Calculated properties

## Nb2Ti2CN (space group Pm)
GGA-PBEsol results
remark: doubtful: it relaxed to a cell whose proportions differ from the given one's by over 8%
ΔEf: -0.95 eV per atom

## SrCu3S4 (space group Cmmm)
MACE-MPA-0 (machine-learned potential) results
ΔEf: -0.55 eV per atom

## Mo8CrW (space group P-1)
RPA@r2SCAN results
ΔEf: 0.02 eV per atom

## Ga4B2As3Sb3 (space group P3m1)
MACE-MPA-0 (machine-learned potential) results
ΔEf: 0.15 eV per atom

## InBr2I (space group P63/mmc)
AM05 results
ΔEf: -0.42 eV per atom

## BaCdPt2In (space group F222)
r2SCAN+D3(BJ)-ATM results
ΔEf: -0.71 eV per atom

## Ta5NbTe6 (space group P-62m)
GGA-PBEsol results
ΔEf: 0.08 eV per atom

## NaSnCl3 (space group Cmc21)
r2SCAN meta-GGA results
remark: doubtful: it includes the strain energy of another functional's geometry
ΔEf: -1.45 eV per atom

## AlBNAs (space group Amm2)
optB88-vdW results
ΔEf: -0.63 eV per atom

## Nb2OSe3 (space group P3m1)
rVV10 results
ΔEf: -1.11 eV per atom

## tetragonal CsAgCl2
MACE-MPA-0+D3(BJ) (machine-learned potential) results
ΔEf: -1.39 eV per atom

## Ru3Zn (space group P4/mmm)
HSE06 hybrid DFT results
ΔEf: 0.13 eV per atom